First-principles data

Chevrel-phase Mo6S8Yb, (10-11) surface | r2SCAN meta-GGA | surface energy 0.57 J m-2
tetragonal Al2S2Se (space group I41md), (101) surface | r2SCAN+rVV10 (remark: may be polar) | surface energy 0.73 J m-2
tetragonal Mg2SSe (space group P-4m2), (201) surface | r2SCAN meta-GGA | surface energy 0.76 J m-2
SrCaSi (space group Pnma), (101) surface | r2SCAN meta-GGA | surface energy 0.75 J m-2
orthorhombic Au2La (space group Imma), (010) surface | GGA-PBEsol | surface energy 1.08 J m-2
orthorhombic AgCu2La2 (space group Cmmm), (061) surface | DFT-LDA | surface energy 1.08 J m-2
cubic BaCd3Mg12Te16 (space group I-43m), (321) surface | r2SCAN meta-GGA | surface energy 0.48 J m-2
triclinic La17O36Sn6W (space group P1), (1-20) surface | r2SCAN meta-GGA | surface energy 0.53 J m-2
orthorhombic Nb13Ta3 (space group Amm2), (122) surface | r2SCAN meta-GGA | surface energy 2.44 J m-2
tetragonal CsHS (space group I4/m), (101) surface | r2SCAN+rVV10 | surface energy 0.26 J m-2
cubic AuNb6Rh (space group Pm-3), (221) surface | GGA-PBEsol | surface energy 2.67 J m-2
Tl9HoTe6 (space group I4/m), (110) surface | r2SCAN+rVV10 | surface energy 0.32 J m-2
rhombohedral Mn3O6W (space group R-3), (12-32) surface | r2SCAN+U+rVV10 (remark: perhaps lowered by a distortion) | surface energy 1.15 J m-2
trigonal CTaV (space group P3m1), (0001) surface | r2SCAN meta-GGA | surface energy 2.88 J m-2
cubic Al6O12SSr4 (space group I-43m), (111) surface | r2SCAN meta-GGA (remark: may be polar) | surface energy 1.39 J m-2
tetragonal Ta2W3 (space group I4/mmm), (107) surface | r2SCAN meta-GGA | surface energy 3.32 J m-2
Nb14S5 (space group Pnma), (100) surface | r2SCAN meta-GGA | surface energy 1.69 J m-2
tetragonal Nb4SiZn (space group P4/mcc), (210) surface | r2SCAN meta-GGA | surface energy 2.62 J m-2
VSCl (space group C2/m), (40-1) surface | r2SCAN+rVV10 | surface energy 0.29 J m-2
monoclinic BiLa3O6 (space group C2/c), (110) surface | r2SCAN meta-GGA | surface energy 0.52 J m-2
tetragonal HfN5Y4 (space group I4), (130) surface | r2SCAN meta-GGA | surface energy 1.23 J m-2
S4Y2Zn thiospinel, (100) surface | r2SCAN meta-GGA (remark: may be polar) | surface energy 0.77 J m-2
orthorhombic As2BaPd (space group Cmcm), (061) surface | r2SCAN meta-GGA | surface energy 0.66 J m-2
La2Zn3Ga5 (space group Ibam), (120) surface | r2SCAN meta-GGA | surface energy 0.99 J m-2
HfZr3 (space group P63/mmc), (11-22) surface | r2SCAN meta-GGA | surface energy 2.03 J m-2
LaMg4Cu2 (space group P42/mnm), (201) surface | r2SCAN meta-GGA | surface energy 0.99 J m-2
cubic La3OZr (space group Pm-3m), (211) surface | r2SCAN+rVV10 | surface energy 1.28 J m-2
C40 CrSi2 (space group P6222), (10-11) surface, no spin | DFT-LDA (remark: may be polar) | surface energy 2.55 J m-2
monoclinic BLaO6W (space group P21), (102) surface | r2SCAN meta-GGA | surface energy 0.82 J m-2
tetragonal NdPtSi (space group I41md), (103) surface | r2SCAN meta-GGA | surface energy 1.46 J m-2
PbPo (space group Fm-3m), (211) surface | r2SCAN+rVV10 | surface energy 0.45 J m-2
monoclinic BaP3Pt2 (space group P21/c), (10-1) surface | r2SCAN meta-GGA (remark: may be polar) | surface energy 1.06 J m-2